First-principles data

MgO (space group Fm-3m), Hg on Mg's site, charge -1, spin 1/2, about Oh symmetry, nucleus: Mg with 6 O at 1.93 to 2.13 Å, 4.29 Å from the atom with the most spin, mean of 6 alike / hybrid DFT (HSE06) / quadrupole coupling eQVzz/h of ²⁵Mg: -11.0 MHz / field-gradient asymmetry η: 0.00 / net spin on the atom (in its Voronoi cell): 0.007 electrons / net s spin on the atom (in its PAW sphere): 0.003 electrons / net p spin on the atom (in its PAW sphere): 0.002 electrons / net d spin on the atom (in its PAW sphere): 0.001 electrons